DFT results

β-InSe (P63/mmc, No. 194), substitutional germanium impurity at the indium site (GeIn), 1 out of 16
functional: PBE+D3
remark: doubtful: it includes the strain energy of another functional's geometry
substitution energy: 1.2 eV

Si2CGe (P3m1), P substituting for Ge, 1 in 9
functional: r2SCAN
substitution energy: -0.7 eV

trigonal C2 Si1 W1 (P3m1, No. 156), substitutional aluminum impurity at the silicon site (AlSi) (site 2 of 2), 1 out of 8
functional: PET-MAD-S 1.6 (machine-learned potential)
substitution energy: 0.5 eV

AcH2 (Fm-3m), N substituting for H, 1 in 32
functional: PBEsol
substitution energy: -0.8 eV

TaNbC (P3m1), V substituting for Nb, 1 in 9
functional: MACE-MPA-0 (machine-learned potential)
substitution energy: 0.2 eV

Ba2TiTaO6 (Cmmm), F substituting for O (next to 2 Ti), 1 in 18
functional: SevenNet-l3i5 (machine-learned potential)
substitution energy: -0.2 eV

triclinic As1 Nb2 P1 (P1, No. 1), substitutional titanium impurity at the niobium site (TiNb) (site 2 of 4), 1 out of 12
functional: r²SCAN+rVV10
remark: doubtful: it includes the strain energy of another functional's geometry
substitution energy: 0.0 eV

rhombohedral Li2 O6 Os1 Pt1 (R-3, No. 148), substitutional tantalum impurity at the osmium site (TaOs), 1 out of 4
functional: LAK
remark: doubtful: it includes the strain energy of another functional's geometry
substitution energy: -6.8 eV